Simulation summary

| Crystal | System | Method | Calculated gap between the highest occupied and lowest unoccupied levels of the unreacted thin slab (surface states included) [eV] | E_HOMO − E_vac of the slab before the reaction step [eV] | Lowest unoccupied eigenvalue of the slab prior to the step (E_vac = 0) [eV] | Calculated thin-slab band gap including surface states at the transition state [eV] | Calculated HOMO–LUMO gap of the thin slab after reaction (including surface states, any gaseous by-product removed) [eV] | Vacuum-referenced highest occupied level of the reacted slab once any volatile product has desorbed [eV] |
|---|---|---|---|---|---|---|---|---|
| α-cristobalite SiO2(101) with a single-silanol surface concentration of 4.9 × 10¹⁴ cm⁻² | reaction O-H* + GeH4 → O-GeH3* + H2 (first ligand exchange), A_cell = 1.63 nm² | HSE06-D3(BJ)//r2SCAN+rVV10 | 7.75 | -9.20 | -1.45 | 5.75 | 7.43 | -8.71 |